* monoclinic Sn₃Ge₃Se₂Te₄ (Cm), at 6 GPa: r2SCAN+rVV10 (remark: without LO-TO splitting) top zone-centre optical mode 183 cm^-1
* tetragonal ordered Mg₀.₅Cd₀.₅S (P4̄m2): LDA cell volume per atom 22.9 Å3/atom